Computed values

- Rh(CH2CHCH2)3(a) → Rh(CH2CHCH2)2(a) + CH2CHCH2(a) on oxygen-precovered rhodium (111) at 10.2 O nm⁻², periodic surface cell of 1.57 square nanometres: RPBE//rev-vdW-DF2 (remark: the path may rise further; any barrier to entering the layer is left out; only an estimate, as no saddle converged) transition-state energy relative to the gas-phase reactant 0.65 eV
- gas-phase ion-pair dissociation e⁻ + NbF5(PH3) → NbF4(PH3)⁺ + F⁻ + e⁻: r2SCAN-D4//ωB97X-D3(BJ) (remark: not checked against measurements) thermochemical threshold Eth(0 K) 9.35 eV
- gas-phase reaction Mo(MeCp)(CO)2(NO) + NH3 → Mo(NH2)(CO)2(NO) + MeCpH: ωB97M(2)//PBE0-D3(BJ) (remark: not checked against measurements) enthalpy of reaction at 298 K 233.4 kJ mol⁻¹
- amorphous Ta2O5 with 4.7 OH per nm², reaction O-H* + MoOF4 → O-MoOF3* + HF, 1.27 nm² cell: ωB97M-V//r2SCAN+rVV10 (remark: r2SCAN+rVV10 missed its lab check on barriers; a lower path may exist; a proton moves first, over the path's highest saddle; includes a surface proton's move; one patch of a glass that a learned potential made; the slab has a lower form) reaction barrier from the adsorbed state 0.47 eV
- amorphous HfO2 with 6.7 OH/nm², tricarbonyl(trimethylenemethane)ruthenium adsorbed on a full inhibitor layer of butylphosphonic acid (bound by BuPO3H2 + OH* → PC4H10O3* + H2O; 3.3 per nm²), 1.19 nm² periodic slab model: transition-state theory on HSE06-D3(BJ)//r2SCAN+rVV10 (remark: not checked against measurements; one patch of a glass that a learned potential made; with estimated vibrations) molecular desorption activation energy from the local Arrhenius slope at 250 °C 0.50 eV, log10 k_des (k_des in s⁻¹) for desorption of the intact molecule at 150 °C 11.6, log10 k_des (k_des in s⁻¹) for desorption of the intact molecule at 250 °C 12.7
- Cu2O(100) surface bearing 5.6 bridging OH groups per nm², representing the native oxide of copper, reaction Ru(PhEt)(Et-chd) → C16H21Ru* + H* (by C-H scission; Ru(PhEt)(Et-chd) = (1-ethyl-1,4-cyclohexadiene)(ethylbenzene)ruthenium), in-plane cell area 1.43 nm², pressure of the gas 10 Pa: transition-state theory on optB88-vdW//r2SCAN+rVV10 (remark: r2SCAN+rVV10 missed its lab check on sticking probabilities; a lower path may exist; crowded by its periodic images; with estimated vibrations) lg(k/s⁻¹) for the reaction starting from the adsorbed state, 250 °C -2.7
- 4H-SiC (P63mc), O on C's site, 4H polytype, hexagonal (h) C site, neutral, O relaxed off the site, 1e20 defects/cm³, 300 K, relaxation-time approximation: r2SCAN + T-matrix and Boltzmann transport (remark: this method missed its lab check; rough, as a distortion around the defect is nearly unstable) frequency below which phonons contribute 50% of κL 5.3 THz, MFP at the 50% point of the phonon thermal conductivity accumulation function 88 nm
- gas-phase reaction Sc(dmae)3 → Sc(dmae)2 + dmae, dmae: 2-dimethylaminoethoxo: a collision-limit estimate on r2SCAN-D4//PBE0-D3(BJ) (remark: not checked against measurements; the functionals disagree widely) upper limit of log10 k∞ (k∞ in s⁻¹) at 200 °C -31.1, upper limit of log10 k∞ (k∞ in s⁻¹) at 300 °C -21.9, upper limit of log10 k∞ (k∞ in s⁻¹) at 400 °C -15.4
- bare Ta(110), reaction aniline → C6H6N* + H* (by C-H scission), 1.23 nm² cell, gas at 10 Pa: transition-state theory on rev-vdW-DF2//r2SCAN+rVV10 (remark: this method missed its lab check on sticking probabilities) Arrhenius activation energy of the surface reaction starting from the adsorbed state at 250 °C 0.38 eV, lg(k/s⁻¹) for the reaction starting from the adsorbed state, 250 °C 9.1, log10 kr (reverse reaction, kr in s⁻¹) at 250 °C 2.6, log10 of the reaction probability per surface collision at 250 °C 0.0
- gas-phase reaction Al2(CH3CH2CH2CH2)2(CH3)4 → 2 Al(CH3CH2CH2CH2)(CH3)2: PBE0-D3(BJ) (remark: not checked against measurements) reaction enthalpy for dissociation at 298 K 89.9 kJ mol⁻¹, ΔS_rxn (298 K, 1 bar) 208 J/(mol K)
- NiSi (Pnma), Si vacancy: r2SCAN + dilute-defect thermodynamics with r2SCAN vibrations (remark: this method missed its lab check on diffusion in compounds) log₁₀ of the thermal-equilibrium defect concentration per lattice site at 400 °C at exact stoichiometry -10.9, log₁₀ of the thermal-equilibrium defect concentration per lattice site at 400 °C for an 0.2 at.% Ni excess -5.5, log₁₀ of the thermal-equilibrium defect concentration per lattice site at 400 °C for an 0.2 at.% Si excess -17.1
- C on O's site in a stack of monoclinic ZrO2(010) between TiN(001) electrodes with 5.5 more O per nm², 0.8 Å from the electrode's outer plane at interface 1, at a site bonded to 1 Ti + 2 Zr, 9.2×10¹³ per cm²: LAK (remark: one site in one model; the defect moves or rebonds away from this site; includes another atom's leaving its site; includes a wider rearrangement of the stack; only its sign was checked against measurements) Δφbn (positive if EWF rises) 0.17 eV
- O_i in a-InGaZnO4, at a site where it rests at charge 0 as a peroxide ion, with O bonded to Zn at 1.97 Å, Zn at 2.02 Å, In at 2.52 Å, and O bonded to Ga at 1.92 Å, In at 2.23 Å: HSE06 (relaxed in HSE06) (remark: a learned potential made the glass; not checked against measurements, and a related check on crystals missed; one site in one model; a lower form of another sort isn't counted) charge-state transition level (0/-) under the CBM 0.33 eV, charge-state transition level (-/2-) under the CBM 1.32 eV, charge-state transition level (0/-) referenced to the VBM 2.20 eV, charge-state transition level (-/2-) referenced to the VBM 1.20 eV
- amorphous In-Zn-O with In:Zn = 1:3, O atom (of a hydroxyl; neighbours Zn at 1.98 Å (which has 4 O), Zn at 2.09 Å (4 O), Zn at 2.13 Å (5 O); H at 1.026 Å; 1.03 Å from the defect) at interstitial H (charge +1; as a hydroxyl; nearest metals Zn at 2.3 Å, Zn at 2.3 Å, Zn at 2.5 Å, Zn at 2.5 Å and In at 2.6 Å), broadening width 1 eV, energies corrected to reproduce the experimental peak in ZnO: LAK with a full core hole on r2SCAN geometries (remark: not checked against measurements; a learned potential made the glass) O K-edge peak absorption cross section (single peak) 1.58 Mb
- CF4 adsorbed on Ru(0001), with a quarter layer of O in hcp hollows (2×2), coverage 0.99 per nm², intact: vdW-DF2 (remark: not checked against measurements) ΔE_ads (negative means binding) -0.21 eV
- gas-phase ion-pair formation e⁻ + RuCp(SiH3)(CO)2 → RuCp(CO)2⁺ + SiH3⁻ + e⁻: PBE0-D3(BJ)//ωB97X-D3(BJ) (remark: not checked against measurements) thermochemical threshold Eth(0 K) 8.68 eV
- N occupying the oxygen site in amorphous 1:1:4 In-Ga-Zn oxide, 4-fold O site, pre-defect Zn–O distances 1.99/2.03/2.04/2.09 Å: HSE06 (relaxed in HSE06) (remark: a learned potential made the glass; not checked against measurements, and a related check on crystals missed; one site in one model) correlation energy U -0.17 eV
- gas-phase ion-pair dissociation e⁻ + RhOBr2 → RhBr2⁺ + O⁻ + e⁻: B2GP-PLYP-D3(BJ)//ωB97X-D3(BJ) (remark: not checked against measurements; a ground state's spin is unsure; spin-contaminated) thermochemical threshold Eth(0 K) 12.33 eV
- C2H5(ads) on W(110): rev-vdW-DF2 shortest adsorbate-to-substrate C–W bond distance 2.27 Å, shortest adsorbate-to-substrate H–W bond distance 2.07 Å, d_max(C-H) within the adsorbate 1.16 Å, d_C–C of the adsorbed species 1.52 Å
- amorphous In-Zn-O with In:Zn = 1:2, Zn atom (bonded to 4 O; 3.94 Å from the defect) (the higher in coupling of 2 such) at an O vacancy holding two H (charge +2; as one H on metal and a hydroxyl; the missing O was bonded to 2 In and 2 Zn; nearest metals Zn at 2.0 Å, In at 2.1 Å, In at 2.6 Å, Zn at 3.0 Å and Zn at 3.0 Å): LAK on r2SCAN geometries (remark: such values missed their lab check; a learned potential made the glass) nuclear quadrupole coupling constant C_Q of ⁶⁷Zn 35.3 MHz
- the intermediate in the aqueous cleavage of the Ti-N bond of Ti(OOH)(OH)2-NHTi(OH)3 (a cluster model of titanium nitride in peroxide) by F⁻, 3 further explicit waters, etchant at 1 mol/L, a path on which the metal first binds the new group; at this point: with the bond whole and a new group other than water on the metal: B3LYP-D4/C-PCM d(Ti–N) for the bond to the leaving group 2.158 Å, Ti–F distance to the incoming group 1.885 Å, angle subtended at the central atom by the added group and the leaving group 143 degrees
- GaN, sulfur replacing nitrogen, direction-averaged, q = +1, n_def = 1e20 cm⁻³, carrier-phonon scattering not included: HSE06 (partly with r2SCAN force constants) + T-matrix and Boltzmann transport (remark: the same calculation in r2SCAN missed its lab check on dopants that give free carriers; the defect's scattering is probably a little low) lattice contribution to the thermal conductivity at 200 K 254 W/(m K), lattice contribution to the thermal conductivity at 400 K 121 W/(m K), lattice contribution to the thermal conductivity at 600 K 81.2 W/(m K)
- amorphous In-Ga-Zn oxide (In:Ga:Zn = 3:1:2), O atom (bonded to 4 In; 3.68 Å from the defect) at an O vacancy holding one H (charge +1; as H on metal; the missing O was bonded to 3 In; nearest metals In at 2.0 Å, In at 2.0 Å, In at 2.2 Å, Ga at 3.5 Å and Zn at 3.7 Å): HSE06 on r2SCAN geometries (remark: such values missed their lab check; a learned potential made the glass) ¹⁷O quadrupole coupling C_Q (eQV_zz/h) -2.94 MHz
- TaHCl2 + H⁺ + 2e⁻ channel in the electron ionization of gas-phase TaH2Cl2: PBE0-D3(BJ)//ωB97X-D3(BJ) (remark: not checked against measurements) thermochemical threshold Eth(0 K) 16.51 eV
- bare (0001) face of beta-Si3N4, Hf atom (bonded to 9 N of the surface) of the adsorbed product of the step HfCl3* → HfCl2* + Cl* (earlier: HfCl4 dissociates at its bond to Cl), coverage = 0.67/nm2: r2SCAN ΔSCF on r2SCAN+rVV10 geometries (remark: not checked against measurements; the surface is metastable, as it has a lower form; the product may have lower forms; less sure for a transition metal in a compound) initial-state Hf 4f7/2 chemical shift referenced to Hf bonded to 4 Cl atoms in the free HfCl4 molecule -0.23 eV
- antipolar orthorhombic (Pbca) Hf0.5Zr0.5O2 with Y on 3.12% of the cation sites, Ga on 3.12% of the cation sites and compensating vacancies on 1.56% of the O sites, stress-free, one quasi-random Hf15Zr15YGaO63 cell: r2SCAN+rVV10 CN_eff(Y) 6.9, average length of bonds to Y 2.272 Å, CN_eff(Hf) 6.8, average length of bonds to Hf 2.137 Å, CN_eff(Zr) 6.6, average length of bonds to Zr 2.139 Å
- unsupported (-111) nanosheet comprising 6 cationic layers of m-HfO2 (P21/c), clean surfaces, 2 Sc substituting for Hf and 1 O vacancy per 44 Å² cell, dopants in the surface cation layer: LDA on r2SCAN+rVV10 geometries (remark: not checked against measurements) solution energy (taking up bixbyite Sc2O3 and giving off monoclinic HfO2) 0.049 eV per Sc, doping-induced shift of the dopant-side vacuum level relative to the far-side vacuum level -0.79 eV
- gas-phase reaction HfCl4 + Si(NH2)4 → Hf(NHSi(NH2)3)Cl3 + HCl, second reactant: a molecular model of an amino group; surface modeled: silicon nitride: r2SCAN-D4//ωB97X-D3(BJ) (remark: not checked against measurements; the pair has a much lower bound form, so the molecule may stay on the site instead; the new group bends back onto the metal, which a surface may not allow) ΔH_rxn at 298 K 1.7 kJ mol⁻¹
- SiH2I adsorbed on Si-terminated hexagonal MoSi2(10-11): rev-vdW-DF2 (remark: this method missed its lab check; the surface itself rearranges; some starts fell apart, so it may be short-lived) formation energy w.r.t. SiH4(g) + HI(g) + H2(g) -1.74 eV
- otherwise H-covered Si(001)-2×1, reaction SnCl2(g) → SnCl2* (addition to dangling bonds; the Sn atom bridges the two sites) at the two atoms of one dimer (bare Ge and bare Ge), 2.36 nm² cell: RPBE//r2SCAN+rVV10 (remark: not checked against measurements) ΔE from reactants at infinite separation to product -0.37 eV
- gaseous tBuSH⁺, doublet, cation of: tert-butanethiol: ωB97X-D3(BJ) energy of zero-point vibrations 3.550 eV
- isolated Fe atom on a suspended pristine 1H-MoTe2 monolayer: rev-vdW-DF2 on r2SCAN+rVV10 geometries (remark: not checked against measurements; assumes that the spin changes freely) penetration barrier through the sheet from the most stable site 3.05 eV